## Zr2FeIn, (110) film, about 9 Å thick (on the ordered crystal's own axes)
PBEsol results
lattice parameter along the a axis: 4.445 Å
lattice constant b: 7.520 Å
average nearest-neighbour interatomic distance: 2.698 Å
thickness t measured between outermost atomic centres: 6.880 Å

## tetragonal Cs5F4H (I4/m), (1 1 0) surface plane, t_film = 6.7 Å
PBEsol results
CBM depth below vacuum: 0.69 eV

## trigonal B2CaPt6 (P-31m), neutral Ca_i, 27-atom supercell, elemental reference states
PET-MAD-S 1.6 (machine-learned potential) results
E_f: -2.87 eV

## 2H-AlP, (11-20) surface plane, t_film = 15.4 Å
r2SCAN results
average nearest-neighbour interatomic distance: 2.340 Å
slab thickness between the outermost nuclei: 13.81 Å
shortest interatomic distance d_min: 2.289 Å